DFT results

Crystal & Symmetry & Case & Theory & Remark & Result \\
\hline
cubic carbon (C) & Fd$\bar{3}$m, No. 227 & [111] compression with full transverse and shear relaxation & RPBE & - & compressive load per unit instantaneous area at 29% axial shortening 471.0 GPa; compressive load per unit instantaneous area at 30% axial shortening 410.4 GPa \\
trigonal silica (SiO$_{2}$) & P3$_{1}$21, No. 152 & α-quartz phase, under uniaxial compressive stress along [2$\bar{1}$$\bar{1}$0] & r2SCAN & - & compressive load per unit instantaneous area at 12% axial shortening 10.8 GPa; compressive load per unit instantaneous area at 14% axial shortening 12.4 GPa; compressive load per unit instantaneous area at 16% axial shortening 13.7 GPa; compressive load per unit instantaneous area at 18% axial shortening 14.2 GPa; compressive load per unit instantaneous area at 19% axial shortening 14.1 GPa; compressive load per unit instantaneous area at 20% axial shortening 13.3 GPa \\
hexagonal tantalum nitride (TaN) & P$\bar{6}$m2, No. 187 & WC-type, uniaxial compression along [0001], other stress components relaxed & PBEsol & past the first instability in r2SCAN & compressive load per unit instantaneous area at 22% axial shortening 305.8 GPa; compressive load per unit instantaneous area at 24% axial shortening 337.6 GPa; compressive load per unit instantaneous area at 25% axial shortening 340.0 GPa; compressive load per unit instantaneous area at 25.5% axial shortening 337.0 GPa; compressive load per unit instantaneous area at 26% axial shortening 277.5 GPa \\
cubic germanium (Ge) & Fd$\bar{3}$m, No. 227 & [111] compression with full transverse and shear relaxation & RPBE & - & compressive load per unit instantaneous area at 0.8% axial shortening 0.91 GPa; compressive load per unit instantaneous area at 2% axial shortening 2.39 GPa; compressive load per unit instantaneous area at 4% axial shortening 4.93 GPa; compressive load per unit instantaneous area at 6% axial shortening 7.45 GPa; compressive load per unit instantaneous area at 8% axial shortening 9.85 GPa; compressive load per unit instantaneous area at 10% axial shortening 12.3 GPa \\
InP & F-43m & in compression along [100], other stresses relaxed & PBEsol & - & compressive load per unit instantaneous area at 24% axial shortening 5.73 GPa; compressive load per unit instantaneous area at 26% axial shortening 5.55 GPa \\
LiTaO3 & R3c & LiNbO3-type structure, in compression along [10-10], other stresses relaxed & r2SCAN & - & compressive load per unit instantaneous area at 12% axial shortening 31.2 GPa; compressive load per unit instantaneous area at 14% axial shortening 37.2 GPa; compressive load per unit instantaneous area at 16% axial shortening 43.5 GPa \\
hexagonal silicon nitride (Si$_{3}$N$_{4}$) & P6$_{3}$/m, No. 176 & β-Si$_{3}$N$_{4}$ prototype, compression ∥ [2$\bar{1}$$\bar{1}$0], all other σ$_{ij}$ = 0 & RPBE & - & compressive load per unit instantaneous area at 12% axial shortening 30.9 GPa; compressive load per unit instantaneous area at 13.5% axial shortening 33.2 GPa; compressive load per unit instantaneous area at 14% axial shortening 33.5 GPa \\
cubic iridium (Ir) & Fm$\bar{3}$m, No. 225 & [110] compression with full transverse and shear relaxation & r2SCAN & past the first instability in r2SCAN & compressive load per unit instantaneous area at 12% axial shortening 127.7 GPa; compressive load per unit instantaneous area at 14% axial shortening 157.1 GPa; compressive load per unit instantaneous area at 16% axial shortening 184.9 GPa; compressive load per unit instantaneous area at 17.4% axial shortening 193.8 GPa; compressive load per unit instantaneous area at 18% axial shortening 189.9 GPa; compressive load per unit instantaneous area at 18.5% axial shortening 175.3 GPa \\
NiAl & Pm-3m & in compression along [111], other stresses relaxed & r2SCAN & - & compressive load per unit instantaneous area at 0.8% axial shortening 2.65 GPa; compressive load per unit instantaneous area at 2% axial shortening 7.02 GPa; compressive load per unit instantaneous area at 4% axial shortening 15.6 GPa; compressive load per unit instantaneous area at 6% axial shortening 25.8 GPa; compressive load per unit instantaneous area at 8% axial shortening 37.8 GPa; compressive load per unit instantaneous area at 10% axial shortening 51.8 GPa \\
cubic titanium nitride (TiN) & Fm$\bar{3}$m, No. 225 & [111] compression with full transverse and shear relaxation & r2SCAN & - & compressive load per unit instantaneous area at 12% axial shortening 54.6 GPa; compressive load per unit instantaneous area at 14% axial shortening 62.2 GPa; compressive load per unit instantaneous area at 16% axial shortening 68.3 GPa; compressive load per unit instantaneous area at 18% axial shortening 72.2 GPa; compressive load per unit instantaneous area at 19.3% axial shortening 72.8 GPa; compressive load per unit instantaneous area at 20% axial shortening 72.5 GPa \\
monoclinic hafnium oxide (HfO$_{2}$) & P2$_{1}$/c, No. 14 & monoclinic baddeleyite, a < b < c, β = 100°, under uniaxial compressive stress along [001] & PBEsol & the structure may change to another form before the highest stress; past the first instability in r2SCAN & compressive load per unit instantaneous area at 20% axial shortening 47.9 GPa; compressive load per unit instantaneous area at 22% axial shortening 63.0 GPa; compressive load per unit instantaneous area at 24% axial shortening 72.5 GPa; compressive load per unit instantaneous area at 25% axial shortening 73.4 GPa; compressive load per unit instantaneous area at 26% axial shortening 72.1 GPa; compressive load per unit instantaneous area at 27% axial shortening 73.5 GPa \\
rhombohedral alumina (Al$_{2}$O$_{3}$) & R$\bar{3}$c, No. 167 & corundum lattice, compressive loading in the [2$\bar{1}$$\bar{1}$0] direction, remaining stresses relaxed to zero & r2SCAN & - & compressive load per unit instantaneous area at 0.8% axial shortening 3.52 GPa; compressive load per unit instantaneous area at 2% axial shortening 8.80 GPa; compressive load per unit instantaneous area at 4% axial shortening 17.6 GPa; compressive load per unit instantaneous area at 6% axial shortening 26.2 GPa; compressive load per unit instantaneous area at 8% axial shortening 34.3 GPa; compressive load per unit instantaneous area at 10% axial shortening 41.3 GPa \\
AlN & P63mc & wurtzite structure, in compression along [10-10], other stresses relaxed & PBEsol & - & compressive load per unit instantaneous area at 12% axial shortening 29.6 GPa; compressive load per unit instantaneous area at 13% axial shortening 29.7 GPa; compressive load per unit instantaneous area at 14% axial shortening 29.6 GPa; compressive load per unit instantaneous area at 14.5% axial shortening 28.9 GPa; compressive load per unit instantaneous area at 15% axial shortening 28.1 GPa; compressive load per unit instantaneous area at 16% axial shortening 25.9 GPa \\